α-quartz SiO2(0001) with 9.7 geminal silanols per nm², etch step (*O)2SiF(OH) + HCl(g) → (*O)2SiClF + H2O(g) (HCl replacing OH), 1.44 nm² cell / r2SCAN+rVV10 / change in zero-point energy from the adsorbed reactant to the transition state 0.08 eV / zero-point correction to the barrier measured from the separated reactants 0.13 eV / zero-point energy correction to the adsorption energy prior to reaction 0.05 eV / vibrational zero-point energy of the separated products relative to that of the separated reactants 0.04 eV
Si(001)-(2×1)-H surface with the in-plane lattice strained −1.5% from its unstrained value, reaction H* + H* → H2(g) (recombinative desorption; both atoms leave one Si atom) with both atoms from the first of two neighbouring top atoms that aren't dimerised (SiH-H and SiH-H), 2.29 nm² supercell / r2SCAN+rVV10 / ΔE_ZPE of activation -0.11 eV / ZPE correction to the reaction energy, with separated products as the final state -0.16 eV